formula & space group & case & functional & remark & magnetization M [μ_B/atom] \\
\hline
orthorhombic zirconium vanadium nitride (ZrV$_3$N$_4$) & #65 & - & HSE06 hybrid DFT & doubtful & 0.27 \\
Mn3FeAl4 & P4/mmm & - & DFT-LDA & - & 0.74 \\
tetragonal intermetallic InMn$_2$Rh$_3$ & #123 & - & DFT-LDA & - & 1.38 \\
V2Pd3Pt3 & Fmmm & - & optB88-vdW & - & 0.30 \\
MnWCaP2 & No. 119 & +2% uniaxial strain along [100], other dimensions held & r2SCAN meta-GGA & - & 0.61 \\
tetragonal intermetallic MnNi$_5$Al$_4$ & #123 & - & DFT (PBEsol) & - & 0.42 \\
HfFe4Zn2Ge & P4/mmm & - & DFT (PBEsol) & doubtful: it relaxed to a cell whose proportions differ from the given one's by over 8% & 0.42 \\
VMnFeMg & F-43m & - & WC & doubtful & 0.49 \\
tetragonal magnesium silver molybdenum selenide (MgAg$_2$MoSe$_4$) & #82 & - & PBEsol+SOC & not the ground state & 0.24 \\
tetragonal intermetallic CoPd$_2$Zn & #99 & - & r2SCAN meta-GGA & - & 0.48 \\
C4H12Br4FeAs & F-43m & - & r2SCAN meta-GGA & - & 0.23 \\
trigonal intermetallic Mn$_3$Fe$_2$Pt & #156 & - & DFT (PBEsol) & not the ground state; doubtful & 0.42 \\